Computed values

Au on Pd(100) at −2% strain, at 330 K and 0.1 ML/s | PBE hop and exchange barriers with kinetic Monte Carlo | fraction of atoms that exchange places with seed atoms 0.0 %
Rh/Rh(100) (T = 500 K, F = 0.02 ML/s) | PBE hop and exchange barriers with kinetic Monte Carlo | fraction of atoms that exchange places with seed atoms 0.0 %
Pd(100) homoepitaxy under +2% strain at 390 K and a deposition rate of 0.3 ML/s | PBE hop and exchange barriers with kinetic Monte Carlo | fraction of atoms that exchange places with seed atoms 0.0 %
Pd on Rh(100), at 410 K and 0.5 ML/s | PBE hop and exchange barriers with kinetic Monte Carlo | fraction of atoms that exchange places with seed atoms 0.0 %